First-principles data

## alpha-aluminum(III) oxide (R-3c, #167), nitrogen–hydrogen defect pair (N<sub>O</sub>–H<sub>i</sub>), charge -1, spin 1/2, about C1 symmetry, nucleus: Al with 6 O at 1.88 to 1.97 Å and 1 H at 1.93 Å, 1.93 Å from the atom with the most spin
PBEsol on HSE06 geometries results
remark: this charge is never the stable one
quadrupole coupling eQVzz/h of ²⁷Al: 0.46 MHz
net spin on the atom (in its Voronoi cell): 0.009 electrons

## wurtzite aluminium nitride (P6<sub>3</sub>mc, #186), germanium substituting for nitrogen, charge +1, spin 1, about Cs symmetry, nucleus: Al with 4 N at 1.86 to 2.28 Å and 1 Ge at 2.42 Å, 2.42 Å from the atom with the most spin
r²SCAN on HSE06 geometries results
quadrupole coupling eQVzz/h of ²⁷Al: 14.8 MHz
net spin on the atom (in its Voronoi cell): 0.102 electrons